| Crystal | Symmetry | Method | Result | experiment |
|---|---|---|---|---|
| rhombohedral Mg2BeN2 | R-3m | r²SCAN | computed smallest direct gap 2.54 eV | - |
| orthorhombic K2AgAu | Pmma | r²SCAN+rVV10 | crystal density 4.88 g/cm³; decomposition energy ΔEd (compound minus competing phases) 77 meV per atom; cohesive energy 2.28 eV atom⁻¹; N(EF) 0.19 per eV per atom | - |
| monoclinic Li2CuTiO4 | C2/m | r²SCAN+U, with HSE06's ε∞ | maximum zone-center phonon frequency with LO-TO splitting 743 cm-1; birefringence Δn at zero frequency 6.00 | - |
| monoclinic SrV2O4 | P2_1/c | r²SCAN+U | E_form -2.73 eV atom⁻¹ | - |
| rhombohedral Ca4LaN3 | R-3m | vdW-DF-cx | total magnetic moment per atom 0.00 μB per atom | - |
| trigonal arsenic trisulfide | P3_1 | HSE06 | computed smallest direct gap 2.42 eV | As2S3 (phase not stated): smallest direct gap = 2.8 eV (single crystal, absorption) |
| rhombohedral BeMoN2 | R3m | r²SCAN+rVV10 | mean atomic volume 8.8 A^3/atom | - |
| orthorhombic MnGeO4(110) | Cmmm | r²SCAN | surface formation energy 1.30 J/m² | - |